At the LDA level, a neutral Ge vacancy in B20 CoGe (space group P213) (32-atom cell, Ge-rich) (remark: doubtful: it includes the strain energy of another functional's geometry) shows an E_f of 2.4 eV.
At the PBEsol level, a neutral He interstitial (He_{i}) in Nb3S4 (space group P6_3/m, hexagonal) (28-atom cell, S-rich growth conditions) shows an E_f of 0.0 eV.
At the PBE+D4 level, a neutral Li interstitial (Li_{i}) in BaS2 (space group C2/c, monoclinic) (24-atom cell, Ba-rich growth conditions) (remark: doubtful: it includes the strain energy of another functional's geometry) shows an E_f of -0.6 eV.
At the HSE03 level, a (10-10) slab of AgLiCl2 (space group R-3m, rhombohedral) (7.5 Å thick film) shows a conduction band minimum below the vacuum level of 3.7 eV.
According to WC, YScSi2O7 (space group C2) has a calculated widest DOS gap near the Fermi level EF of 4.595 eV and a calculated gap between the highest occupied and lowest unoccupied levels of 4.595 eV.
At the PBE level, the (110) surface of TaV4 (space group C2/m) (4.1 Å film) shows a surface energy of 2.6 J/m².
According to PBE, CuTiSn (space group P6_3mc, hexagonal) has a formation energy from the elements of -0.2 eV/atom.
At the HSE06+D3(BJ) level, a (0001) slab of corundum-type In2S3 (5.9 Å thick film) shows a calculated bandgap energy of 2.4 eV. Experimentally, bulk In2S3 (β, I41/amd) has a band gap of 2.1 eV (indirect).
At the r²SCAN level, Cl at the N position (Cl_{N}) (next to 2 Hf and 4 Zr) in HfZr3N4 (space group Imm2, orthorhombic) (12.5% Cl substitution) shows a cell parameter a of 3.227 Å, a b lattice parameter of 11.27 Å, a lattice parameter c of 5.576 Å, an average of the 6 shortest interatomic distances from the doping site of 2.489 Å and a relative variation of the volume per atom of 6.071 %.
At the PBE level, a neutral Ge-on-Zr antisite (Ge_{Zr}) (site 2 of 2) in Zr2GeSiO8 (space group I-4, tetragonal) (24-atom supercell, referenced to the pure elements) (remark: doubtful: it includes the strain energy of another functional's geometry) shows an E_f of 8.1 eV.
At the PBE+D3 level, the (001) surface of rock-salt KCl (space group Fm-3m) (9.4 Å film) (remark: doubtful: it includes the strain energy of another functional's geometry) shows a surface energy of 0.2 J/m². In experiments on the (001) surface of KCl (Fm-3m), the surface energy is 0.11 J/m² ((001) face, extrapolated to 0 K, cleavage or contact angle).
At the PBE+D3(BJ) level, Pb substituting for Sc (9-fold site) in ScSbSeTe2 (space group Cm) (1 in 6) (remark: doubtful) shows a total spin moment per cell of 0.455 μB and a largest atomic spin magnetic moment of 0.095 μB.
At the LDA level, the (110) surface of TiNbRu2 (space group Fm-3m) (6.6 Å film) (remark: doubtful: it includes the strain energy of another functional's geometry) shows a surface energy of 2.7 J/m².
At the PBE+D3(BJ) level, a 2D sheet of InGaSe2 (space group R3m, rhombohedral) (thickness of 2 layers) shows a cleaving energy of 0.3 J/m².
At the PBEsol level, a (010) slab of GeSnO4 (space group Cmmm, orthorhombic) (13.1 Å thick film) shows a mean distance to the closest neighbouring atom of 1.932 Å, a z_max − z_min of the slab's atomic positions of 12.46 Å and a shortest interatomic contact of 1.849 Å.
According to MACE-MPA-0 (machine-learned potential), Sn6SiGeO16 (space group Immm) has a bulk modulus B0 of 187 GPa.